Calculated properties

| Compound | Space group | System | Functional | Remark | Electron affinity χ [eV] | expt. |
|---|---|---|---|---|---|---|
| ordered Ge0.75Si0.25 | #186 | (10-10) face, 10.3-Å-thick slab passivated with hydrogen | DFT (PBE) | - | 3.64 | - |
| Li5NCl2 | #166 | (11-20) face, 9.0 Å thick film | r2SCAN+D3(BJ) | - | 1.50 | - |
| rhombohedral Sb2Se3 | - | 2D form, 3 ML | PBE+D3(BJ) | - | 4.94 | Sb2Se3 (Pnma): electron affinity 4.15 eV |
| MoSTe | - | sheet | hybrid DFT (HSE06) | doubtful | 3.29 | - |
| Hf2SnS3Se3 | - | 2D form | HSE06@PBE | - | 5.17 | - |
| MgCdZn2S4 | #156 | (11-20) face, 9.8 Å thick film | revPBE | - | 3.50 | - |
| β-RuP4 | #2 | (010) face, 13.2 Å thick film | DFT (PBEsol) | - | 5.10 | - |
| ordered SnS0.5Se0.5 | #31 | (100) face, 8.2 Å thick film | hybrid DFT (HSE06) | - | 3.97 | - |
| Ga6P3Sb2As | C2 | (100) surface, 12.3 Å film | PBE+D3(BJ) | - | 3.84 | - |
| t-HfO2 | - | (100) face, 3.6 Å thick film | RPBE | - | 2.10 | HfO2 (phase not stated): electron affinity 2.5 eV |
| In2BAs3 | #156 | (11-20) face, 4.0 Å thick film | PBEsol+D3 | - | 3.72 | - |
| SiO2 | - | film, in (110) orientation,, with a thickness of about 9 Å | DFT (PBEsol) | - | 4.30 | - |
| ordered Hf0.5Zr0.5O2 | - | film, in (010) orientation,, ~10 Å thick, indexed on the ordered crystal's axes | DFT (PBEsol) | - | 3.68 | - |
| LiBeAs | #129 | (100) face, 9.4 Å thick film | SCAN | - | 3.05 | - |
| rutile-type ZrO2 | P42/mnm | (001) surface, 4.8 Å film | DFT (PBEsol) | - | 2.14 | ZrO2 (phase not stated): electron affinity 2.07 eV |
| Cd2ZnS3 | #5 | (100) face, 18.0 Å thick film | r2SCAN+D4 | - | 4.25 | - |